{"compound": "TaW2", "space_group": "Fmmm", "method": "optB86b-vdW", "near-Fermi-level density of states (DOS, window half-width ≈ 0.2 eV) [states/eV per atom]": 0.453, "avg. Fermi velocity v_F [10⁵ m/s]": 7.525}
{"compound": "MgHgZn2S4", "space_group": "P3m1", "system": "(11-20) slab, 9.8 Å film", "method": "GGA-PBEsol", "surface energy σ [J m-2]": 0.39}
{"compound": "HfPtSe2Te2", "system": "neutral tellurium antisite on the selenium site (next to 1 Hf and 2 Pt) in a sheet, 36-atom cell, from the pure elements", "method": "GGA-PBEsol", "ΔE_f [eV]": 0.19}
{"compound": "BaSrHf2Pt4Bi4", "space_group": "R3m", "method": "PET-MAD-S 1.6 (machine-learned potential)", "elastic constant C44 [GPa]": 26.60, "maximum phonon frequency at Γ (simulation cell) [cm-1]": 168.5}